compound	space group	system	theory	calculated band gap [eV]	measured
YRu$_4$Sn$_6$	I$\bar{4}$2m	(001) surface, 14.7 Å thin film	r2SCAN	0.00	-
MgAlB4	P6/mmm	(11-20) surface, 9.1 Å film	r2SCAN	0.00	bulk MgAlB4 (phase not stated): band gap = 0 eV (a metal, no gap)
alpha-TeVO$_4$	-	(001) surface, 12.1 Å thin film	HSE12	3.27	-
Zr$_4$ZnInC$_2$	P$\bar{6}$m2	(11$\bar{2}$0) surface, 6.6 Å thin film	HSE06	0.00	-
ZrVN$_2$	P4/mmm	-	AM05	0.00	-
Ca$_7$MgC$_{16}$	Fmmm	-	r²SCAN0	4.17	-
Co$_2$NiAl	I$\bar{4}$m2	-	HSE06	0.00	-
Zr$_8$Sn	I4/mmm	-	HSE06	0.00	-